Calculated properties

HSE06 predicts that a neutral Pt-on-In antisite in Pt9ZnIn2 (P4/mmm) (24-atom cell, from the pure elements) (remark: doubtful: it includes the strain energy of another functional's geometry) has an energy of formation of 2.38 eV. PBEsol gives the point defect V_Hg⁰ (next to 4 S) in Cd₃Hg₂S₄Te (#44) (vs. pure elements, 30 atoms/cell) an energy of formation of 2.50 eV. MACE-MPA-0 (machine-learned potential) predicts that the point defect Pd_Si⁰ in Pd₈Si₂S (#2) (vs. pure elements, 33 atoms/cell) (remark: doubtful: it relaxed to a cell whose proportions differ from the given one's by over 8%) has an energy of formation of 2.57 eV. r2SCAN predicts that the point defect Feᵢ⁰ in Fe₉O₁₀ (#2) (Fe-rich environment, 38 atoms per supercell) (remark: not the ground state; doubtful) has an energy of formation of 1.33 eV. SevenNet-l3i5 (machine-learned potential) gives the point defect Co_S⁰ in CoS₂ (#205) (Co-rich environment, 24 atoms per supercell) an energy of formation of 1.04 eV. HSE06 predicts that a neutral Hf-on-Sb antisite in Hf2CSb (P63/mmc) (32-atom cell, from the pure elements) (remark: doubtful: it includes the strain energy of another functional's geometry) has an energy of formation of 2.59 eV. optB88-vdW gives the point defect Bᵢ⁰ in InB₃N₄ (#156) (vs. pure elements, 32 atoms/cell) (remark: doubtful: it includes the strain energy of another functional's geometry) an energy of formation of 0.53 eV. r2SCAN gives the point defect V_Rh⁰ in Fe₂RhNi₉ (#123) (vs. pure elements, 48 atoms/cell) (remark: doubtful: it includes the strain energy of another functional's geometry) an energy of formation of 0.96 eV. TM gives a neutral O vacancy (4-fold site) in SrPtO3 (Cmcm) (30-atom cell, from the pure elements) (remark: doubtful: it includes the strain energy of another functional's geometry) an energy of formation of 2.76 eV. HSE06 predicts that the point defect V_Se⁰ (site 2 of 5) in Ta₂Mo₂Se₅Te₃ (#156) (vs. pure elements, 36 atoms/cell) (remark: doubtful: it includes the strain energy of another functional's geometry) has an energy of formation of 3.24 eV. PBEsol predicts that the point defect V_As⁰ (next to 6 Nb) in TaNb₇As₂P₆ (#8) (vs. pure elements, 32 atoms/cell) has an energy of formation of 3.87 eV. AM05 predicts that the point defect V_Mg⁰ (next to 3 Ag, 1 Ga and 10 Mg) in Mg₆Ag₂Ga (#164) (vs. pure elements, 36 atoms/cell) (remark: doubtful: it includes the strain energy of another functional's geometry) has an energy of formation of 0.44 eV. AM05 predicts that a neutral Y vacancy in a sheet of YFBr2 (36-atom cell, from the pure elements) (remark: doubtful: it includes the strain energy of another functional's geometry) has an energy of formation of 11.78 eV. PBEsol predicts that the point defect Cdᵢ⁰ in MgCd₂SeTe₂ (#5) (vs. pure elements, 24 atoms/cell) (remark: doubtful) has an energy of formation of 1.17 eV. PBEsol predicts that the point defect V_C⁰ (site 4 of 5) in HfZr₃WC₅ (#160) (vs. pure elements, 30 atoms/cell) has an energy of formation of -0.25 eV. HSE06 predicts that the point defect Bi_Pd⁰ (11-fold site) in Pd₅BiAs (#123) (vs. pure elements, 28 atoms/cell) (remark: doubtful: it includes the strain energy of another functional's geometry) has an energy of formation of 2.09 eV.